1. monoclinic zirconium(IV) oxide, (Si$_{\mathrm{Zr}}$ + Y$_{\mathrm{Zr}}$) complex, charge -1, atom: Y with 7 O at 2.14 to 2.39 Å, part of the defect: PBEsol ΔSCF on r2SCAN geometries (remark: such values missed their lab check, which had only other elements) Y 3d core-level binding energy shift relative to substitutional Y on the Zr site in charge state -1 0.41 eV
2. α-aluminum(III) oxide (R-3c), (C$_{\mathrm{Al}}$ + Y$_{\mathrm{Al}}$) complex, charge -1, atom: Y with 7 O at 1.97 to 2.88 Å, part of the defect: HSE06 ΔSCF on r2SCAN geometries (remark: such values missed their lab check, which had only other elements) Y 3d core-level binding energy shift relative to substitutional Y on the Al site in charge state 0 -0.55 eV
3. hafnium zirconate (Pc), (Al$_{\mathrm{Hf}}$ + Y$_{\mathrm{Zr}}$) complex, polar orthorhombic phase, Hf and Zr in alternate (001) planes, charge -2, atom: Y with 8 O at 2.13 to 3.04 Å, part of the defect: HSE06 ΔSCF on r2SCAN geometries (remark: such values missed their lab check, which had only other elements) Y 3d core-level binding energy shift relative to substitutional Y on the Hf site in charge state -1 -0.03 eV
4. cubic yttrium sesquioxide (Ia-3), (Ge$_{\mathrm{Y}}$ + V$_{\mathrm{O}}$) complex, charge -1, on the Y site with 6 O at 2.25 to 2.33 Å, atom: Y with 5 O at 2.13 to 2.38 Å, 2.4 Å from the defect: HSE06 ΔSCF on r2SCAN geometries (remark: such values missed their lab check, which had only other elements) Y 3d XPS chemical shift vs. the equivalent site in the defect-free crystal -0.39 eV, Y 3d XPS chemical shift vs. the mean of all yttrium sites in the defect-free crystal -0.42 eV
5. HfSiO4 (I41/amd), P on Si's site next to Y on Hf's site, charge -2, atom: Y with 8 O at 2.22 to 2.39 Å, part of the defect: r2SCAN ΔSCF (remark: such values missed their lab check, which had only other elements) Y 3d core-level binding energy shift relative to substitutional Y on the Hf site in charge state -1 -0.04 eV, initial-state Y 3d binding-energy shift with respect to the Y_Hf defect with charge -1 0.00 eV, core-hole screening contribution to the Y 3d binding-energy shift with respect to substitutional Y_Hf with charge -1 -0.04 eV
6. aluminium nitride, (Y$_{\mathrm{Al}}$ + Zn$_{\mathrm{Al}}$) complex, charge -1, atom: Y with 5 N at 2.15 to 2.99 Å, part of the defect: PBEsol ΔSCF on r2SCAN geometries (remark: such values missed their lab check, which had only other elements) Y 3d core-level binding energy shift relative to substitutional Y on the Al site in charge state 0 -0.60 eV
7. A-type lanthanum sesquioxide, (Al$_{\mathrm{La}}$ + Y$_{\mathrm{La}}$) complex, charge 0, atom: Y with 7 O at 2.20 to 2.77 Å and 1 Al at 3.22 Å, part of the defect: PBEsol ΔSCF on r2SCAN geometries (remark: such values missed their lab check, which had only other elements) Y 3d core-level binding energy shift relative to substitutional Y on the La site in charge state 0 0.03 eV